zinc-blende indium(III) phosphide (space group F-43m, no. 216), arsenic on the indium site, charge +1, spin 1/2, about Td symmetry, nucleus: In with 4 P at 2.55 to 2.56 Å, 6.47 Å from the atom with the most spin, mean of 12 alike by HSE06 (remark: the isotropic part lacks core polarization) -> principal ¹¹⁵In hyperfine value (smallest in size) -2.36 MHz, principal ¹¹⁵In hyperfine value (middle in size) -2.38 MHz, principal ¹¹⁵In hyperfine value (largest in size) -2.85 MHz